First-principles data

RPBE on rescaled rev-vdW-DF2 geometries predicts that F in place of one Si atom 3.0 Å below the Co/Si-terminated CoSi(100) surface (F relaxes off the site) (remark: the same calculation in rev-vdW-DF2 missed its lab check on pure metals; the clean slab may be magnetic) has a formation energy of substitutional F on the Si site relative to HF(g) − 1/2 H₂(g) and Si(s) of 4.46 eV.
DFT (r2SCAN) gives RhAl(110)/SiO₂(0001) coincidence interface (α-quartz, O-terminated), Mn on Rh site (1 solute per 1.25 nm², 10:6 surface unit cell match, twist angle 0°, SiO₂ strain 0.9% and -1.1%) (remark: not checked against measurements; an idealized interface, with no sites tried inside the SiO2; the partner has distorted; the conductor would break within itself first; the fracture surfaces are metastable; the bare oxygen-rich face may have a lower form) a fracture-surface segregation energy of a substitutional solute relative to bulk RhAl, solute on the RhAl side (negative if bound) of -2.90 eV.
harmonic transition-state theory on RPBE//rev-vdW-DF2 gives the elementary reaction CH₂OH* → CH₂* + OH* on the Sc–Si termination of ScSi(010) (indices for a cell with c < a < b) a log10 of the rate constant of the forward reaction in s⁻¹ at 200 °C of 7.5, a log10 of the rate constant of the forward reaction in s⁻¹ at 300 °C of 8.6 and a log10 of the rate constant of the forward reaction in s⁻¹ at 400 °C of 9.4.
r2SCAN molecular dynamics gives the recoil ejection of Br from the surface of (100) face of silicon, 2×1 reconstructed and covered with one hydrogen per dimer atom, after 6.8 hydrogen atoms per square nanometer are swapped for bromine (outermost Br coordinated to 1 Si of the surface, one run after a 4.862 eV kick straight out along the normal, lateral cell area 1.18 nm², 0 K) a height of the Br atom above its initial position at 16.17 fs of 0.53 angstrom, a height of the Br atom above its initial position at 34.9 fs of 1.06 angstrom, a height of the Br atom above its initial position at 53.61 fs of 1.50 angstrom, a height of the Br atom above its initial position at 81.43 fs of 2.00 angstrom and a height of the Br atom above its initial position at 121.18 fs of 2.53 angstrom.
LAK + Boltzmann transport with a constant mean free path gives SrCu₂As₂ (I4/mmm) (cell and coordinates from the r²SCAN meta-GGA) (remark: not checked against measurements) a three-axis average of the transverse orbital MR at a field-mean free path product of 100 T nm of 0.89 %, a three-axis average of the transverse orbital MR at a field-mean free path product of 1000 T nm of 28 %, an orbital Δρ∥/ρ0 averaged over three axes at Bℓ = 100 T·nm of 0.27 % and an orbital Δρ∥/ρ0 averaged over three axes at Bℓ = 1000 T·nm of 7.3 %.
r2SCAN+rVV10 predicts that AlMe2Cl adsorbed on AlN(10-10), with one NH2 on each top Al and one H on each top N (coverage 1.08 × 10¹⁴ cm⁻², molecular state) has a net Bader charge of the adsorbate of 0.00 e and a vacuum-level change caused by the adsorbate of 1.01 eV.
transition-state theory on ωB97M-V//r2SCAN+rVV10 gives the reaction O-H* + SiMe2(tBu)(NMe2) → O-SiMe2(tBu)* + HNMe2 (SiMe2(tBu)(NMe2) = (tert-butyl)(dimethylamino)dimethylsilane) on amorphous Al₂O₃ with 7.2 OH per 100 Å² of surface (10 Pa gas pressure, 1.11 nm² cell) (remark: r2SCAN+rVV10 missed its lab check on sticking probabilities; one patch of a glass that a learned potential made; the saddle may be that of another motion; the slab has a lower form) an Arrhenius activation energy of the surface reaction starting from the adsorbed state at 250 °C of 1.26 eV, a common logarithm of the forward reaction rate coefficient (per second, from the adsorbed state) at 250 °C of -1.1, a log10 kr (reverse reaction, kr in s⁻¹) at 250 °C of -5.4 and a log10 of the reaction probability per impingement at T = 250 °C of -10.6.
PBEsol ΔSCF on r2SCAN+rVV10 geometries predicts that a C atom (in C12H34N4Zr; bonded to 3 H and C; C-C 1.53 Å; one of 3 alike) of reacted Zr(NEtMe)4 (turned into C12H34N4Zr (with H2 from the slab, on O)) on α-cristobalite SiO₂(101) with 4.9 Q³ silanols/nm² (θ = 0.61 nm⁻²) (remark: its lab check passed, but had no case like this; other products may be lower) has a C 1s core-level binding energy (CLBE, from the surface's pre-adsorption vacuum level, aligned to one measured peak) of 291.05 eV.
DFT (r2SCAN) gives an O atom (bonded to 2 Ga and 1 Zn; 3.03 Å from the defect) at an O vacancy holding two H (charge +2; as one H on metal and a hydroxyl; the missing O was bonded to 3 Ga; nearest metals Ga at 1.6 Å, Ga at 2.0 Å, Ga at 2.3 Å, Zn at 3.1 Å and Ga at 3.2 Å) in gallium zinc oxide (amorphous, 2 Ga per 1 Zn) (remark: such values missed their lab check; a learned potential made the glass; the sign means little, as η is near 1) a C_Q (e²qQ/h) of ¹⁷O of -4.69 MHz and a η (EFG) of 0.95.
r2SCAN ΔSCF gives an In atom (with a share of the trapped electrons; neighbours O at 2.13, 2.15, 2.19 and 2.33 Å; nearest metal Ga at 2.73 Å; 4.96 Å from the defect) at an O vacancy holding one H (charge -1; as H on metal; the missing O was bonded to 3 Ga; nearest metals Ga at 1.9 Å, Ga at 2.4 Å, Ga at 2.5 Å, Ga at 2.7 Å and Zn at 3.4 Å) in a-InGaZnO₄ (cooling rate 3 K/ps) (remark: not checked against measurements; a learned potential made the glass; it may ionize in a larger cell; metals trap two of the electrons, and in HSE06 such forms are almost never as stable as charge +1; without the cell's charged background, about 0.2 eV higher per unit of positive charge) an In 3d core-level shift (CLS) from the mean In binding energy in the pristine film of -0.31 eV.
hybrid DFT (HSE06) predicts that Au on Hf's site in monoclinic HfO2 (P21/c) (charge -2, spin 1/2, about C1 symmetry, nucleus: O with 3 Hf at 2.08 to 2.22 Å and 1 Au at 2.09 Å, 2.09 Å from the atom with the most spin) has a ¹⁷O isotropic hyperfine coupling constant of -48.5 MHz, a ¹⁷O anisotropic hfi parameter (A∥ − a)/2 of -12.5 MHz, a nuclear quadrupole coupling constant of ¹⁷O of -2.56 MHz, a quadrupole asymmetry parameter of 0.12, a local spin population from Voronoi analysis of 0.074 electrons and a Ns↑ − Ns↓ in the atom's PAW sphere of 0.006 electrons.
r2SCAN+rVV10 gives the reaction Si-N + H2O → Si-OH + H-N of one molecule with one Si-N bond in a-Si₂N₂O (one typical site with d(Si–N) = 1.75 Å, CN(attacked Si) = 4 N, CN(leaving N) = 3 Si, ∠Si–N–Si = 109° and 121° to this bond, no molecule present yet) (remark: a learned potential made the glass) a Bader charge on the attacked Si atom of 3.07 e and a Bader charge q(N) of the leaving atom of -2.27 e.
harmonic transition-state theory on r2SCAN+rVV10//rev-vdW-DF2 predicts that dissociation of adsorbed CH into C* and H* on Ru(0001) (remark: the same calculation in rev-vdW-DF2 missed its lab check on barriers) has a log10 of the rate constant of the forward reaction in s⁻¹ at 200 °C of 5.4, a log10 of the rate constant of the forward reaction in s⁻¹ at 300 °C of 6.8, a log10 of the rate constant of the forward reaction in s⁻¹ at 400 °C of 7.8 and a lg(k_rev/s⁻¹) at 300 °C, site-normalised, unit coverages of 5.8.
r2SCAN+rVV10 gives Bi ad-cluster of 5 atoms on Ta(110) (lowest-energy geometry found, no chemical reaction with the support) (remark: this method missed its lab check; a larger cell may hold a lower, longer shape) an energy released per atom when isolated adatoms aggregate into the cluster (positive if exothermic) of 0.04 eV, an energy required to detach a single atom from the cluster onto the bare surface as an isolated adatom of -0.03 eV, a cohesive energy per atom of the adsorbed cluster, including its bonding to the surface, vs. free atoms (positive = bound) of 4.28 eV and a ΔE of fission into supported clusters of size 3 and 2 of -0.02 eV.
DFT (r2SCAN) predicts that Au on Mo's site next to a vacancy of Mo in Mo (Im-3m) (in the lowest form on its migration path) (remark: the same calculation in PBEsol missed its lab check) has a lowest eigenvalue of the elastic dipole tensor (positive for lattice expansion) of -10.9 eV, a P2, elastic dipole tensor eigenvalue with P1 ≤ P2 ≤ P3 (positive for expansion) of -7.0 eV and a P1 (elastic dipole principal values ordered P1 ≥ P2 ≥ P3, positive for dilatation of the crystal) of -7.0 eV.
rev-vdW-DF2 gives the sublimation of 1/4 mol of solid Nb₄Cl₁₆F₄ to give 1 mol of gaseous NbCl₄F (P1̄ molecular crystal with 1 formula unit in the primitive unit cell) (remark: this method missed its lab check on differences between like compounds; probably too high, as the crystal has no thermal expansion or disorder) a molar entropy of sublimation at T = 298 K and p = 1 bar of 192 J/(mol K).
r2SCAN ΔSCF gives an O atom (neighbours Ga at 1.87 Å (which has 5 O), In at 2.09 Å (4 O), In at 2.19 Å (5 O); 1.52 Å from the defect) at an O vacancy (charge +2; the missing O was bonded to 2 In, 1 Ga and 1 Zn; nearest metals In at 2.1 Å, Zn at 2.4 Å, Ga at 2.4 Å, In at 2.7 Å and In at 3.5 Å) in amorphous multicomponent oxide with In, Ga and Zn cations in a mole ratio of 2:1:1 (remark: not checked against measurements; a learned potential made the glass; the structure isn't a minimum in HSE06; without the cell's charged background, about 0.2 eV higher per unit of positive charge) an O 1s core-level shift (CLS) from the mean O binding energy in the pristine film of 0.63 eV.
optB88-vdW//rev-vdW-DF2 predicts that SiH(CH₃)₂* → SiHCH₃* + CH₃* on W(110) (remark: the same calculation in rev-vdW-DF2 missed its lab check) has an activation energy (Ea) relative to the adsorbed reactant state of 0.34 eV.
r2SCAN + transition-state theory with a kT/h prefactor predicts that V_O near the a-HfO₂/a-InGaZn₄O₇ interface (1.8 Å into the amorphous InGaZn4O7 from interface 1, total charge +1, reaction: H in the O vacancy → the vacancy + H on a nearby anion) (remark: one path at one site in one model; not checked against measurements) has a log10 of the ZPE-corrected forward rate constant in s⁻¹ at 125 °C of -1.8 and a log10 of the ZPE-corrected forward rate constant in s⁻¹ at 400 °C of 4.4.
scalar-relativistic PBE0 gives an isolated Ge⁰–I⁰ atom pair (lowest-energy electronic solution found, head-on encounter, energy as ECM) (remark: not checked against measurements) a minimum interatomic separation R_min in a collision at 1000 eV of 0.660 angstrom and a minimum interatomic separation R_min in a collision at 3000 eV of 0.4677 angstrom.
transition-state theory on optB88-vdW//r2SCAN+rVV10 (no better than guessing on published processes) gives the initial uptake of tricarbonyl(trimethylenemethane)ruthenium with no inhibitor on pristine Ir(111) compared to a-SiO₂ with a surface OH density of 4.1 per nm² (precursor partial pressure 10 Pa) (remark: r2SCAN+rVV10 missed its lab check on sticking probabilities; first steps on ideal surfaces, not a film's selectivity; one patch of a glass that a learned potential made; the reference surface relaxed to a lower form; the slab has a lower form; this approach missed its lab check on selectivity; uptake on Ir(111) may be too high) an orders of magnitude by which uptake on Ir(111) is faster than on SiO₂ at 150 °C of 4.6.
DFT (r2SCAN) predicts that 1T-RhTe2 (P-3m1) (r2SCAN structure) (remark: without dispersion, so weakly bound layers or chains may lie too far apart) has a (ρ₀λ)_a, constant mean free path of 11.6 ×10⁻¹⁶ Ω m², a (ρ₀λ)_c, constant mean free path of 22.4 ×10⁻¹⁶ Ω m² and a ρ·λ (constant-MFP model, with ρ taken as 3/Tr σ) of 13.9 ×10⁻¹⁶ Ω m².
B2GP-PLYP-D3(BJ)//ωB97X-D3(BJ) gives the electron-attachment-induced fragmentation of vapor-phase IrCl(CO) into Ir(CO)⁻ and neutral Cl (remark: not checked against measurements; includes a large, rough spin-orbit shift) a thermochemical threshold at 0 K of 1.78 eV.
r2SCAN-D4//ωB97X-D3(BJ) predicts that the process SnH₂(CO)(g) + e⁻ → SnH(CO)(g) + H⁺(g) + 2e⁻ (remark: not checked against measurements) has a thermochemical threshold at 0 K of 15.96 eV.
ωB97X-D3(BJ) gives the gas-phase protolysis TaBr5 + HCOOH → Ta(HCOO)Br4 + HBr a Ta-O distance (new bond, first product) of 2.17 angstrom, a Mayer bond order of the new Ta-O bond in the first product of 1.16, a q_Ta (Hirshfeld, product 1) of 0.55 e, a r(H–Br) for the bond formed in the second product of 1.42 angstrom and a H-Br Mayer BO (bond formed, product 2) of 0.99.
LDA on r2SCAN+rVV10 geometries gives a shorted MIM capacitor with a wurtzite Al₀.₆₇Sc₀.₃₃N(0001) dielectric and Mo(110) electrodes (8 cation planes thick, ordered alloy with zigzag chains of the rarer cation, bcc Mo strained to fit the film, abrupt single-domain model, with 1 N added for each outermost cation at its top interface, polarized away from the top interface) (remark: the same calculation in HSE06 missed its lab check; an electrode reconstructed) an EC − EF at the interface that the polarisation points away from of 1.76 eV, an electron barrier height for polarization directed toward the interface of 1.00 eV, a Φp (P pointing away from the interface) of 0.86 eV and an EF − EV at the interface that the polarisation points towards of 1.62 eV.
HSE06 on r2SCAN+rVV10 geometries predicts that a superlattice built from repeated rutile TiO₂/GeO₂ (100) bilayers (repeating sequence of 3 then 1 cation planes, unstressed cell) (remark: not checked against measurements) has a relative energy vs. 0.75 rutile TiO₂ + 0.25 rutile GeO₂ of 14.4 meV per formula unit.
DLPNO-CCSD(T)/CBS//B3LYP-D4 plus ωB97M-V/SMD solvation with no outer waters and a literature proton hydration energy gives the aqueous-phase conversion of [CrO₃(OH)]⁻ to [CrO₄]²⁻ with release of H⁺ (remark: the same calculation in ωB97M-V/SMD missed its lab check; the method's mean absolute error on like measurements is 4.4 log units; a large T1 diagnostic) a pK_a at 25 °C of 14.2.
DFT (r2SCAN) predicts that layered hexagonal (held flat) GaN with B on 8.33% of the cation sites (clamped to the wurtzite phase's (0001) plane at -2% biaxial strain, one quasi-random Ga44B4N48 cell) (remark: not checked against measurements) has an energy referenced to the wurtzite film of 525.3 meV per formula unit.
PBEsol ΔSCF on r2SCAN geometries predicts that Sc on Zn's site in wurtzite ZnO (P63mc) (charge +1, atom: O with 1 Sc at 2.00 Å and 3 Zn at 2.02 Å, 2.0 Å from the defect) (remark: such values missed their lab check) has an O 1s core-electron binding energy shift (ΔCEBE) relative to the pristine lattice of 0.63 eV.
CCSD(T)//ωB97X-D3(BJ) predicts that the gas-phase ion-pair formation e⁻ + ZrF(NMe2) → ZrF⁺ + NMe2⁻ + e⁻ (remark: not checked against measurements; a ground state's spin is unsure) has a thermochemical threshold at 0 K of 10.13 eV.
DFT (LDA) predicts that calcium- and germanium-codoped wurtzite GaN, with 8.33% and 8.33% of cation sites occupied, respectively (fully relaxed, single Ga₄₀Ca₄Ge₄N₄₈ SQS) (remark: not checked against measurements) has a c-axis longitudinal speed of sound under open-circuit conditions of 7.66 km/s.